DFT results

A sheet of WMoS2Se2 in Cm (1 layer) was studied in optB88-vdW, where its electron affinity equals 4.00 eV.